| formula | space group | case | method | remark | result |
|---|---|---|---|---|---|
| Rh5Ni3 | I-4m2, no. 119 | - | PBEsol | - | net magnetic moment μ 0.4 μB per atom |
| Ca2HgO2Cl2 | C2/m, no. 12 | - | MS2 | doubtful: it includes the strain energy of another functional's geometry | ΔEf -2.1 eV atom⁻¹ |
| CoPtMn2 | I-4m2, no. 119 | - | PET-OMat-S (machine-learned potential) | - | bulk modulus K 154 GPa |
| KCs3I4 | Cmmm, no. 65 | in the unit cell of KTl3I4 | PBEsol | - | theoretical VBM–CBM gap 3.7 eV |
| InSiTe3 | P-31m | +3% shear strain between [11-20] and [1-100] | r2SCAN+D3(BJ) | - | ⟨dNN⟩ 2.562 angstrom; shortest bond length from Si to its first coordination sphere 2.308 angstrom; distance from Si to its farthest first-shell neighbor 2.516 angstrom |
| Lu2GeO2 | I4/mmm, no. 139 | - | MACE-MPA-0 (machine-learned potential) | - | ΔEf -2.7 eV atom⁻¹ |
| Ta10Nb3 | P-1, no. 2 | - | LDA | - | electronic density of states near the Fermi level (within about 0.4 eV) 1.361 states/eV per atom |
| BaAl4O7 | C2/c, no. 15 | - | HSE12s | - | theoretical smallest direct gap 5.739 eV |
| Co5Al4 | I4/mmm, no. 139 | biaxial ε∥ = -1.5%, (001) plane | MACE-MPA-0 (machine-learned potential) | - | ΔE vs. the undeformed cell 3.603 meV atom⁻¹; average of the two in-plane principal stresses (tension taken as positive) -3.221 GPa |
| HgI | P63mc | at 0.5 GPa | HSE06+D3(BJ) | doubtful | electronic density of states near the Fermi level (within about 0.2 eV) 0.468 states/eV per atom; Fermi-surface average of vF 6.063 10⁵ m/s |
| Ni3In | Pm-3m | +3% shear strain between [001] and [110] | OFR2 | - | net magnetic moment μ 0.2 μB per atom |
| Rh2Pd2SbAs | P4mm | - | MS-B86bl | - | electronic density of states near the Fermi level (within about 0.2 eV) 0.158 states/eV per atom |
| FrCrF6 | R-3m, no. 166 | without spin polarization | r²SCAN | - | total energy with respect to the ferromagnetically initialized calculation 411.1 meV per Cr atom |
| YIrAgAl5 | C2/m | +2% uniaxial strain along [010] | r2SCAN+D3(BJ) | - | volume per atom 18 Å3/atom |
| Cu2LaYS4 | I-4m2, no. 119 | - | revTPSS | doubtful: it includes the strain energy of another functional's geometry | ΔEf -1.2 eV atom⁻¹ |
| Mn3Sn2S2 | R-3m, no. 166 | - | WC | - | largest local spin magnetic moment μ_spin 1.700 μ_B |
| La3Cu3Sb4 | I-43d | -0.75% biaxial strain in the (110) plane | r²SCAN | - | ρ 7.599 g cm⁻³; ⟨dNN⟩ 2.809 angstrom; shortest bond length from Cu to its first coordination sphere 2.720 angstrom; distance from Cu to its farthest first-shell neighbor 3.028 angstrom; relative change in the (110) interplanar spacing 0.447 % |
| NbPtCu4 | F-43m, no. 216 | biaxial ε∥ = +2.4%, (001) plane | r²SCAN | - | volume per atom 13 Å3/atom |
| Mn2Rh3Bi | P-3m1, no. 164 | - | r²SCAN | - | theoretical VBM–CBM gap 0.0 eV |
| ZrNi2In5 | I4/mmm, no. 139 | biaxial ε∥ = +0.5%, (001) plane | PBEsol | - | electronic density of states near the Fermi level (within about 0.2 eV) 0.371 states/eV per atom; ΔE vs. the undeformed cell 0.457 meV atom⁻¹; average of the two in-plane principal stresses (tension taken as positive) 0.793 GPa |
| Mo3Rh4Ni | Cmm2 | - | r²SCAN | - | electronic density of states near the Fermi level (within about 0.2 eV) 0.942 states/eV per atom |
| C6H11NSe5 | P1 | at 8 GPa | HSE06+D3 | - | theoretical VBM–CBM gap 1.7 eV |
| Mn2GeCl6 | C2/m, no. 12 | 90° spin-spiral state | LDA | - | net magnetic moment μ 0.0 μB per atom |
| Fe2ZnSn4 | R-3m, no. 166 | - | r²SCAN | not the ground state | electronic density of states near the Fermi level (within about 0.2 eV) 0.418 states/eV per atom; spin polarisation of the electronic states near the Fermi level -17.48 %; largest local spin magnetic moment μ_spin 2.359 μ_B |